Calculated properties

Q: What does r2SCAN meta-GGA give for ZrPt9Ga2 (P4/mmm)?
A: The 4p-projected electron count per Ga site in the occupied bands is 2.1 and the band center ε_4p − E<sub>F</sub> of occupied Ga states is -4.98 eV.

Task: estimate the r²SCAN+rVV10 result for the Ca-In-Bi compound Ca<sub>3</sub>In<sub>2</sub>Bi<sub>4</sub> (Pnnm).
Answer: 5s-projected electron count per In site in the occupied bands 1.2, band center ε_5s − E<sub>F</sub> of occupied In states -5.96 eV, 5p-projected electron count per In site in the occupied bands 1.9, 6s-projected electron count per Bi site in the occupied bands 1.7, band center ε_6s − E<sub>F</sub> of occupied Bi states -10.99 eV and 6p-projected electron count per Bi site in the occupied bands 4.2

Q: What does r2SCAN meta-GGA give for Zr5Bi3S (P63/mcm)?
A: The 4d-projected electron count per Zr site in the occupied bands is 3.3, the band center ε_4d − E<sub>F</sub> of occupied Zr states is -2.36 eV, the 6s-projected electron count per Bi site in the occupied bands is 1.6, the band center ε_6s − E<sub>F</sub> of occupied Bi states is -12.07 eV, the 6p-projected electron count per Bi site in the occupied bands is 3.5 and the band center ε_6p − E<sub>F</sub> of occupied Bi states is -3.83 eV.

Q: What does r2SCAN meta-GGA give for the La-Pd-Zn compound La<sub>2</sub>PdZn<sub>3</sub> (Pmm2)?
A: The 3d-projected electron count per Zn site in the occupied bands is 9.9 and the band center ε_3d − E<sub>F</sub> of occupied Zn states is -7.36 eV.